Calculated properties

r2SCAN predicts that PbHfO₃ (P4mm) (remark: doubtful) has a density of 10.19 g/cm³, a ⟨dNN⟩ of 2.138 Å, a c-axis lattice parameter of 4.183 Å and a Hf-site bond length averaged over the 6 nearest neighbours of 2.077 Å.

r2SCAN predicts that Ag5Cd2 (P-1) has a density of 10.00 g/cm³, a ⟨dNN⟩ of 2.907 Å, an a-axis lattice constant of 5.069 Å, a b lattice parameter of 5.108 Å, a c-axis lattice parameter of 5.144 Å and a Cd-site bond length averaged over the 12 nearest neighbours of 2.955 Å.

r2SCAN predicts that Y₃Li₄Ge₄ (Immm) has a density of 4.716 g/cm³, a ⟨dNN⟩ of 2.683 Å, an a-axis lattice constant of 4.304 Å, a b lattice parameter of 6.694 Å, a c-axis lattice parameter of 14.30 Å and a Li-site bond length averaged over the 5 nearest neighbours of 2.586 Å.

r2SCAN gives cubic TiS₂ (Fd3̄m) (biaxially strained by +1% in the (110) plane) a density of 3.107 g/cm³, a ⟨dNN⟩ of 2.431 Å, a minimum first-shell distance around Ti of 2.428 Å, a longest Ti–X distance (X = first-shell neighbor) of 2.437 Å and a strain component in the direction normal to (110) of -0.539 %. As measured, unstrained TiS2 (P-3m1) has a density of 3.28 g/cm³.

HSE06 predicts that BaPb₂Hf₃O₉ (Cmmm) has a density of 9.683 g/cm³, a ⟨dNN⟩ of 2.228 Å, an a-axis lattice constant of 5.838 Å, a b lattice parameter of 17.51 Å, a c-axis lattice parameter of 4.131 Å and a Ba-site bond length averaged over the 12 nearest neighbours of 2.925 Å.

r2SCAN+D3(BJ) predicts that alpha-oxygen (O) (input structure in space group C2/c) has a density of 1.528 g/cm³ and a β angle of the conventional unit cell of 113.2 deg. Experiment gives it a density of 1.53 g/cm³ (α, crystallographic).

HSE06 predicts that Ag₂B₂S₃Se (P1) (ordered, space group P1, 40% unlike pairs) has a density of 5.111 g/cm³, a ⟨dNN⟩ of 2.106 Å, an a-axis lattice constant of 5.566 Å, a b lattice parameter of 5.759 Å and a c-axis lattice parameter of 9.867 Å.

r2SCAN predicts that Hf₂Ir₂Co₂InPb (P4̄m2) has a density of 14.71 g/cm³, a ⟨dNN⟩ of 2.776 Å, an a-axis lattice constant of 4.552 Å, a c-axis lattice parameter of 6.435 Å and a Pb-site bond length averaged over the 8 nearest neighbours of 2.806 Å.

HSE06 predicts that SrLa₂PbO₆ (R3̄) has a density of 6.672 g/cm³, a ⟨dNN⟩ of 2.244 Å, an a-axis lattice constant of 6.193 Å, a c-axis lattice parameter of 15.03 Å and a Sr-site bond length averaged over the 6 nearest neighbours of 2.488 Å.

PBEsol gives Ni₂Fe₂Co₂Pd (Cm) (ordered, space group R3m, 0% unlike pairs) a density of 9.442 g/cm³ and a ⟨dNN⟩ of 2.464 Å.

r2SCAN predicts that TaPt₇ (Fm3̄m) has a density of 20.67 g/cm³, a ⟨dNN⟩ of 2.800 Å, an a-axis lattice constant of 7.921 Å and a Pt-site bond length averaged over the 12 nearest neighbours of 2.800 Å.

r2SCAN predicts that PbCdSSe (R3̄m) has a density of 7.253 g/cm³, a ⟨dNN⟩ of 2.871 Å, an a-axis lattice constant of 4.109 Å, a c-axis lattice parameter of 40.46 Å and a Cd-site bond length averaged over the 6 nearest neighbours of 2.825 Å.